First-principles data

DFT-r2SCAN gives Mg₃Hf₅O₁₃(010) surface [No. 1] a surface energy of 1.50 J/m².
DD-RSH-CAM with spin-orbit coupling gives La2AlRhO6 [R-3] a calculated band gap of 4.70 eV.
DFT-r2SCAN gives Ta5Au4C3 [P-3m1] a shear modulus of 75 GPa and a Young's modulus of 200 GPa.
r²SCAN+rVV10 predicts that Cs₄K₃Mg₆F₁₉ [No. 139] has a density of 4.20 g/cm³, an energy above competing phases of 19 meV/atom and a cohesive energy of 4.59 eV/atom.
DFT-r2SCAN gives TiBe2C2 [P-3m1] a magnetic moment of 0.00 μB per atom.
an optimally tuned hybrid (PBE-based, with a spin-orbit correction) predicts that Ga₂GeO₅ [No. 15] has a calculated excess of the least direct gap over the band gap, by the optimally tuned hybrid of 0.05 eV.
DFT-r2SCAN gives a neutral Ir vacancy (VIr) in Ir₂Ga [No. 55] (Ir-rich limit) a formation energy of 1.15 eV.
DFT-r2SCAN gives CeNbRu₂ [No. 123] a magnetic moment of 0.16 μB per atom.
DFT-r2SCAN gives Sc₁₆Ge₁₁I [No. 81] a volume of 20.4 Å³ per atom.
the study of adsorption in BEEF-vdW (on RPBE's structures) predicts that Zr₂₈Ti₈In₉Pb₄C₂₀Bi₇Te(001) surface [No. 8] (slab: large) has a spread of the adsorption energy of H over BEEF-vdW's ensemble of 0.08 eV, a spread of the adsorption energy of OH over BEEF-vdW's ensemble of 0.17 eV and a spread of the adsorption energy of H less that of OH over BEEF-vdW's ensemble of 0.11 eV.
GW (G₀W₀@r²SCAN) gives Sr3SnH2 [Cmcm] (start: r²SCAN) a calculated band gap of 0.86 eV.
DFT-r2SCAN gives Sc₂MgHfGa₂B₇ [No. 166] a volume of 11.5 Å³ per atom.
r²SCAN+rVV10 predicts that Rb₃Zr₂I₇ [No. 38] has a largest atomic moment of 0.33 μB, a magnetisation of 0.02 T and a lead of parallel spins over the best other order of 316 meV per magnetic atom.
r²SCAN+rVV10 predicts that HgVO₃(1̄11) surface [No. 2] has a surface energy of 0.53 J/m².
r²SCAN+rVV10 gives Zn₂SiO₄ phase II an electrons' distance to the next band at their edge of 3.94 eV, a holes' least distance to the next band, among the states near their edge of 0.03 eV, a hole mass in the lightest direction of 4.24 mₑ, a hole mass in the heaviest direction of 8.52 mₑ, a distance from the holes' edge to the other spin's of 0.00 eV and a holes' distance to the next band at their edge of 0.15 eV.
r²SCAN, against HSE06's band edges predicts that a Li atom occupying a Be lattice site (LiBe) in Be₄BPS₄ [No. 160] has a dopant acceptor level above the valence-band top of 0.15 eV and a defect's deepest level, from the nearer band edge of 0.15 eV.
r²SCAN+rVV10 predicts that LiMoO₂(AsO₄) [No. 33] has a calculated band gap of 2.92 eV.
DFT-r2SCAN predicts that BaBiSbO₆(0001) surface [No. 149] has an ionization energy of 4.89 eV.
DFT-r2SCAN gives Zr2TeO6 [P21/c] a density of 5.90 g/cm³, an energy above competing phases of 27 meV/atom and a cohesive energy of 6.24 eV/atom.
DFT-r2SCAN gives PbMgTeO₆ [No. 150] a shear modulus of 72 GPa and a Young's modulus of 184 GPa.
DFT-HSE06 gives ThHf₂O₆ [No. 12] a calculated least direct gap of 6.74 eV.
DFT-r2SCAN predicts that LiAlC [No. 129] has a volume of 10.9 Å³ per atom.
DFT-r2SCAN gives ScNi [Pm-3m] a root-mean-square Fermi velocity of 6.26 10⁵ m/s, a plasma frequency along a of 6.58 eV, a plasma frequency along b of 6.58 eV and a plasma frequency along c of 6.58 eV.
DFT-r2SCAN gives Cu3Au-type TiIr₃ a density of 18.16 g/cm³, a cohesive energy of 7.30 eV/atom and a states at Fermi level of 0.669 per eV per atom.
DFT-r2SCAN predicts that CaYCoRuSi2 [P-4m2] has a volume of 18.6 Å³ per atom.
r²SCAN+rVV10 gives Pb₂Bi₂₃MnThTeSe₁₈S₃ [No. 1] (remark: the magnetic order is undecided) a magnetic moment of 0.10 μB per atom.
r²SCAN+rVV10 gives CuAu-ordered CuAlSe₂ a shear modulus of 30 GPa and a Young's modulus of 80 GPa.
r²SCAN+rVV10 predicts that CaMgTeSe [P63mc] has a magnetic moment of 0.00 μB per atom.
HSE06+D3 predicts that TlIn₂(OH)F₈·H₂O [No. 11] has a formation energy of -1.97 eV per atom.
derived from a search for surface states (r²SCAN) gives ordered BeTe₀.₂₅Se₀.₇₅ [No. 31] (remark: may differ on a face or cut of like energy) a share of the crystal's semilocal gap that the face keeps of 92 %.
DFT-r2SCAN gives BaCaMg₄N₄ [No. 164] a density of 3.83 g/cm³, an energy above competing phases of 48 meV/atom and a cohesive energy of 3.87 eV/atom.
DFT-r2SCAN predicts that CuAu₄ [No. 166] has a bulk modulus of 153 GPa.